Calculated properties

| crystal | method | remark | result |
|---|---|---|---|
| glassy GeTe (atomic ratio Ge:Te = 17:83) | r2SCAN+rVV10 | a learned potential made the glass | volumetric mass density 5.494 g/cm3; Young's modulus 19.0 GPa; average CN 2.50; ΔEf 0.0920 eV atom⁻¹ |
| amorphous silicon lanthanum aluminum oxynitride (La/(Si+La+Al) = 0.16, Al/(Si+La+Al) = 0.14, N/(N+O) = 0.69) | DFT-r2SCAN | a learned potential made the glass | DC dielectric constant 11.6 |
| amorphous Ta84Al16 oxide | r2SCAN with HSE06's shift | a learned potential made the glass | calculated optical band gap Eg from the Tauc plot 4.75 eV; refractive index at 633 nm 2.022 |
| glassy Al₂₃.₉Mg₁₃.₈Si₄.₂O₅₈.₁ | r2SCAN with HSE06's shift | a learned potential made the glass | calculated optical band gap Eg from the Tauc plot 5.21 eV; refractive index at 633 nm 1.651 |